Simulation summary

crystal, case, theory, remark, adsorption energy (negative if bound) [eV]
trisilylamine adsorbed on α-cristobalite SiO2(101) with 4.9 single silanols per nm², "coverage 0.61 per nm², intact", RPBE-D3//r2SCAN+rVV10, the same calculation in r2SCAN+rVV10 missed its lab check, -0.43